Computed values

2H-WSe2 (P63/mmc), neutral W vacancy, 24-atom cell by rev-vdW-DF2 -> mean outward shift of the defect site's first shell of neighbours -0.027 Å, largest shift of a host atom 0.058 Å
trigonal SnGe2 (No. 156) by DFT (r2SCAN) (remark: doubtful: it includes the strain energy of another functional's geometry) -> formation energy 0.1 eV per atom
monoclinic ordered Hf0.5Ti0.5MoSi2 (No. 12), neutral titanium on the molybdenum site (Ti_{Mo}), 32-atom cell by DFT (r2SCAN) -> density of states within about 0.4 eV of the Fermi level 0.380 states/eV per atom
Zr2CS MAX phase (P63/mmc) by DFT (PBEsol) -> density of states within about 0.4 eV of the Fermi level 0.199 states/eV per atom